DFT results

formula	space group	case	functional	remark	DOS near E_F (about ±0.4 eV) [states/eV per atom]
AuAl7	No. 225	neutral vacant Al site (Va_Al) (next to 10 Al and 2 Au), supercell size: 64 atoms	r2SCAN-L	doubtful	0.391
Hf4Zr2TiN7	No. 160	-	HSE06	-	0.284